DFT results

formula & space group & case & theory & result \\
\hline
dysprosium aluminum chloride DyAl₃Cl₁₂ & P3₁12 & V_{Cl} defect, 6c site at fractional coordinates (0.01, 0.18, 0.51), growth optimized for forming this defect & r²SCAN+rVV10 with HSE06 band edges & E_form at the VBM (q = +1) -1.90 eV; E_form at the VBM (q = 0) 1.70 eV; E_form at the VBM (q = -1) 5.54 eV \\
KSi₂P₃ & C2/c & Al_{Si} defect, Wyckoff position 8f (0.25, 0.19, 0.75), at the chemical potential limit most favorable to the defect & r²SCAN with HSE06 band edges & E_form at the VBM (q = 0) 1.15 eV; E_form at the VBM (q = -1) 1.38 eV \\